AgCuRh<sub>4</sub> [Amm2, #38], same cell size and shape as Co<sub>4</sub>AgCu
functional: vdW-DF-C09
N(E) within ~0.2 eV of E<sub>F</sub>: 1.437 states/eV per atom

B<sub>2</sub>CoW<sub>2</sub> [P4/mbm, #127]
functional: MS-B86bl
N(E) within ~0.2 eV of E<sub>F</sub>: 0.476 states/eV per atom

C<sub>2</sub>N<sub>3</sub>Ta<sub>2</sub>Ti<sub>3</sub> [P3m1, #156]
functional: LAK
N(E) within ~0.2 eV of E<sub>F</sub>: 0.756 states/eV per atom

CoGa<sub>4</sub>RuSc<sub>3</sub> [P-6, #174], -2.4% (0001) biaxial strain
functional: r²SCAN
N(E) within ~0.2 eV of E<sub>F</sub>: 0.543 states/eV per atom
E(ε) − E(0): 11.35 meV/atom
mean biaxial stress (tension positive): -4.418 GPa

1T-NbS2 [P-3m1], at 1.5 GPa
functional: rev-vdW-DF2
N(E) within ~0.2 eV of E<sub>F</sub>: 0.572 states/eV per atom
mean Fermi velocity ⟨v<sub>F</sub>⟩: 4.631 10⁵ m/s

PdTa<sub>4</sub>V [Amm2, #38], +3% strain applied along the [100] axis
functional: r²SCAN
N(E) within ~0.2 eV of E<sub>F</sub>: 0.913 states/eV per atom
E(ε) − E(0): 7.006 meV/atom
uniaxial stress (+ tensile, − compressive): 4.304 GPa

PtAg2Au2 [Cm]
functional: HSE
N(E) within ~0.2 eV of E<sub>F</sub>: 0.248 states/eV per atom

ordered CdS<sub>0.2</sub>Te<sub>0.8</sub> [C2/m, #12]
functional: GGA-PBEsol
N(E) within ~0.2 eV of E<sub>F</sub>: 0.314 states/eV per atom

AuHfZn<sub>4</sub> [P6/mmm, #191], uniaxially strained by -2.4% along [0001], zero transverse strain
functional: OFR2
N(E) within ~0.2 eV of E<sub>F</sub>: 0.338 states/eV per atom

Hf2Ru2SiGe3 [Amm2], on the lattice of Hf2Ni2SiGe3
functional: r2SCAN+rVV10
N(E) within ~0.2 eV of E<sub>F</sub>: 0.475 states/eV per atom

TaSn2SSe5 [P3m1], -1.5% biaxial strain in the (0001) plane
functional: LDA
N(E) within ~0.2 eV of E<sub>F</sub>: 0.267 states/eV per atom

titanium(III) oxybromide [Pmmn, #59]
functional: r2SCAN+rVV10
N(E) within ~0.2 eV of E<sub>F</sub>: 0.543 states/eV per atom

Fe<sub>5</sub>Pt<sub>3</sub> [C2/m, #12]
functional: MS-B86bl
N(E) within ~0.2 eV of E<sub>F</sub>: 0.774 states/eV per atom
spin polarization near E<sub>F</sub>: -54.10 %
highest spin moment of any atom: 2.948 μ_B

MnFeZn4 [Immm]
functional: HISS
N(E) within ~0.2 eV of E<sub>F</sub>: 0.187 states/eV per atom
spin polarization near E<sub>F</sub>: -18.61 %
highest spin moment of any atom: 4.167 μ_B

AlSn [P-6m2, #187]
functional: GGA-PBEsol
N(E) within ~0.2 eV of E<sub>F</sub>: 0.535 states/eV per atom

BaCuP<sub>2</sub>Sr [Cmc2<sub>1</sub>, #36], +2% (001) biaxial strain, out-of-plane dimension fixed
functional: HSE
N(E) within ~0.2 eV of E<sub>F</sub>: 0.393 states/eV per atom

Gd2Rh3Al [R-3m]
functional: PBEsol+SOC
N(E) within ~0.2 eV of E<sub>F</sub>: 0.460 states/eV per atom
highest spin moment of any atom: 6.763 μ_B
magnitude of the largest atomic orbital magnetic moment: 0.038 μ_B

Ti4CrN4 [I4/m], +1.2% biaxial strain in the (001) plane
functional: HISS
N(E) within ~0.2 eV of E<sub>F</sub>: 0.298 states/eV per atom
spin polarization near E<sub>F</sub>: 4.54 %
highest spin moment of any atom: 2.935 μ_B

D019 InTi<sub>3</sub> [P6<sub>3</sub>/mmc, #194], +1% (0001) biaxial strain
functional: WC
N(E) within ~0.2 eV of E<sub>F</sub>: 1.021 states/eV per atom

Ge<sub>2</sub>Mn [I4/mcm, #140]
functional: GGA-PBEsol
N(E) within ~0.2 eV of E<sub>F</sub>: 0.613 states/eV per atom
spin polarization near E<sub>F</sub>: 1.42 %
highest spin moment of any atom: 1.521 μ_B
MAE per atom (> 0 for easy axis): -0.031 meV/atom
magnetocrystalline anisotropy energy density (positive for an easy axis): -0.357 MJ/m³
atomic orbital magnetic moment (most magnetic element): 0.021 μ_B

Br<sub>3</sub>RbTi [P6<sub>3</sub>/mmc, #194]
functional: r²SCAN
remark: doubtful: it relaxed to a cell whose proportions differ from the given one's by over 8%
N(E) within ~0.2 eV of E<sub>F</sub>: 0.963 states/eV per atom
spin polarization near E<sub>F</sub>: 100 %
highest spin moment of any atom: 1.409 μ_B

Zr3Pt [Cmcm]
functional: r²SCAN
N(E) within ~0.2 eV of E<sub>F</sub>: 0.994 states/eV per atom
G<sub>VRH</sub>: 35.37 GPa
Hill-averaged Young's modulus: 96.01 GPa
ν (Hill average): 0.357
longitudinal wave speed c<sub>L</sub> in a polycrystal: 4.177 km s⁻¹
polycrystalline transverse sound velocity: 1.969 km s⁻¹

CoMn<sub>2</sub>Ni<sub>2</sub>Pt [P4mm, #99]
functional: HSE
N(E) within ~0.2 eV of E<sub>F</sub>: 0.223 states/eV per atom
spin polarization near E<sub>F</sub>: -13.73 %
highest spin moment of any atom: 3.871 μ_B

cobalt monoboride [Pnma, #62]
functional: r2SCAN-L
remark: doubtful: the average over energy may be far from the value at the Fermi level itself, and can even change the other way
N(E) within ~0.2 eV of E<sub>F</sub>: 0.217 states/eV per atom

Au<sub>4</sub>Ni<sub>4</sub>Zr [I4/mmm, #139]
functional: GGA-PBEsol
N(E) within ~0.2 eV of E<sub>F</sub>: 0.528 states/eV per atom

HfN<sub>4</sub>Ru<sub>2</sub>V [P3m1, #156], same cell size and shape as VRu<sub>2</sub>MoN<sub>4</sub>
functional: GGA-PBEsol
N(E) within ~0.2 eV of E<sub>F</sub>: 0.530 states/eV per atom

Pd2Co3Pt2Ni [I-4m2], -1.5% biaxial strain in the (100) plane
functional: r²SCAN
remark: doubtful: the cells may differ in a second way, such as a distortion that only some of them made, so their differences needn't come from the stated change
N(E) within ~0.2 eV of E<sub>F</sub>: 0.769 states/eV per atom

In2GeSTe2 [P3m1]
functional: HSE
N(E) within ~0.2 eV of E<sub>F</sub>: 0.108 states/eV per atom

CCaRu [P4/nmm, #129], under 3 GPa pressure
functional: AM05
N(E) within ~0.2 eV of E<sub>F</sub>: 0.496 states/eV per atom

Ge<sub>2</sub>NbSi<sub>2</sub>W [C2/m, #12], under 5 GPa pressure
functional: GGA-PBEsol
N(E) within ~0.2 eV of E<sub>F</sub>: 0.253 states/eV per atom

Cu<sub>3</sub>GaTe<sub>4</sub> [I-42m, #121], same cell size and shape as Ag<sub>3</sub>GaTe<sub>4</sub>
functional: HSE
N(E) within ~0.2 eV of E<sub>F</sub>: 0.651 states/eV per atom

Au<sub>3</sub>Cu<sub>7</sub> [C2/m, #12], uniaxially strained by +2.4% along [100], zero transverse strain
functional: r2SCAN+SOC
N(E) within ~0.2 eV of E<sub>F</sub>: 0.282 states/eV per atom